First-principles data

Q: What does optB88-vdW//PBE0-D3(BJ) give for the gas-phase reaction Pt(CH3)3Cp → Pt(CH3)Cp + C2H6 (remark: not checked against measurements; a ground state's spin is unsure)?
A: The 298 K enthalpy of reaction is 82.2 kJ/mol.

Q: What does r2SCAN on r2SCAN+rVV10 geometries give for the reaction B-O + NH3 → B-NH2 + H-O of one molecule with one B-O bond in borosilicate glass with an atomic ratio B:Si = 4:15 (modeled as Si30B8O72) (for one 1.37 Å B–O bond chosen for a low-energy transition state, attacked B bonded to 3 O, leaving O bonded to 1 B and 1 Si with a bond angle of 124°) (remark: barely checked against measurements; the glass is a bond-switching model; probably about 0.2 eV too low, to judge by coupled cluster on molecules)?
A: The barrier height ΔE‡ relative to the infinitely separated molecule and glass is 0.51 eV and the E_act with respect to the molecule's most favorable state next to the bond is 1.34 eV.

Task: estimate the HSE06 ΔSCF on r2SCAN+rVV10 geometries result for an O atom (bonded to H and C; donating an H bond to O) of intact adsorbed HCOOH on amorphous Al2O3 with 7.2 OH groups/nm² (coverage = 0.90/nm2) (remark: not checked against measurements; one small patch, and a learned potential made the glass; the surface is metastable, as it has a lower form; at best metastable, as a reacted form is lower; less sure, as electrons probably drifted into a level that the hole pulls down).
Answer: XPS chemical shift of O 1s vs. O bonded to H and C in the free HCOOH molecule -1.08 eV

Q: What does r2SCAN+rVV10//rev-vdW-DF2 give for H transfer from adsorbed NH3 to the surface, leaving adsorbed NH2, on Ir(111) already bearing 1.9 MeCp ligands per square nanometer (simulation cell of 1.61 nm² in the surface plane) (remark: the same calculation in rev-vdW-DF2 missed its lab check on clean surfaces' barriers; the clean surface's cell may differ in width)?
A: The coverage-induced shift of the transition-state energy from its clean-surface value, both relative to the gas phase is 0.19 eV.